1. trigonal Lu$_3$SeS$_2$ [P$\bar{3}$m1], temperature: 300: self-consistent phonons (a learned potential corrected by r2SCAN, on DFT's structure as the potential relaxed it when warm) lowest static phonon frequency in the supercell at 300 K (SCPH, r2SCAN-corrected potential) 46 1/cm, static frequency of the softest cell-doubling mode at 300 K (SCPH, r2SCAN-corrected potential) 46 1/cm, static SCPH frequency of the lowest zone-center optical mode at 300 K using an r2SCAN-corrected MLIP 80 1/cm, SCPH anharmonicity parameter σ at T = 300 K with quantum nuclear motion, using an interatomic potential corrected to the r2SCAN level 0.24, volume at 300 K from SCPH with an r2SCAN-corrected machine-learned potential 20.45 A^3/atom, vibrational free energy at 300 K from SCPH with an r2SCAN-corrected potential -30.6 meV atom⁻¹
2. TiSn2 [Fddd], temperature: 300: self-consistent phonons (a learned potential corrected by r2SCAN, on DFT's structure as the potential relaxed it when warm) lowest static phonon frequency in the supercell at 300 K (SCPH, r2SCAN-corrected potential) 29 1/cm, static frequency of the softest cell-doubling mode at 300 K (SCPH, r2SCAN-corrected potential) 29 1/cm, static SCPH frequency of the lowest zone-center optical mode at 300 K using an r2SCAN-corrected MLIP 50 1/cm, SCPH anharmonicity parameter σ at T = 300 K with quantum nuclear motion, using an interatomic potential corrected to the r2SCAN level 0.21, volume at 300 K from SCPH with an r2SCAN-corrected machine-learned potential 22.67 A^3/atom, vibrational free energy at 300 K from SCPH with an r2SCAN-corrected potential -42.0 meV atom⁻¹
3. hexagonal Sc$_2$Ru$_{12}$P$_7$ [P$\bar{6}$], temperature: 300: self-consistent phonons (a learned potential corrected by r2SCAN, on DFT's structure as the potential relaxed it when warm) lowest static phonon frequency in the supercell at 300 K (SCPH, r2SCAN-corrected potential) 55 1/cm, static frequency of the softest cell-doubling mode at 300 K (SCPH, r2SCAN-corrected potential) 55 1/cm, static SCPH frequency of the lowest zone-center optical mode at 300 K using an r2SCAN-corrected MLIP 94 1/cm, SCPH anharmonicity parameter σ at T = 300 K with quantum nuclear motion, using an interatomic potential corrected to the r2SCAN level 0.17, volume at 300 K from SCPH with an r2SCAN-corrected machine-learned potential 13.94 A^3/atom, vibrational free energy at 300 K from SCPH with an r2SCAN-corrected potential 9.1 meV atom⁻¹